Computed values

At the PBE+D3 level, Al8Se5S3 (Pm) (+1.6% biaxial strain in the (001) plane) shows a harmonic mean of the directional hole effective masses of 0.461 m_0.
At the PBE+D3(BJ) level, Bi2OSBr2 (No. 115) (remark: doubtful) shows a harmonic mean of the directional hole effective masses of 0.735 m_0.